- Sr2Sn2SeS3 (space group Cm, No. 8): AM05 (remark: doubtful: it includes the strain energy of another functional's geometry) enthalpy of mixing ΔH_mix from the Cm end members SrSnS2 and SrSnSe2 -5.001 meV atom⁻¹
- SrSnSeS (space group Cm, No. 8): AM05 (remark: doubtful: it includes the strain energy of another functional's geometry) enthalpy of mixing ΔH_mix from the Cm end members SrSnS2 and SrSnSe2 7.630 meV atom⁻¹